Within optB88-vdW//rev-vdW-DF2, the reaction Mo((CH3)3CN)2(N(CH3)2)* → Mo((CH3)3CN)(N(CH3)2)* + (CH3)3CN* on Mo(111) (remark: this method puts whole depositions too far uphill) is found to have a reaction energy for separately adsorbed reactants and products of -0.43 eV.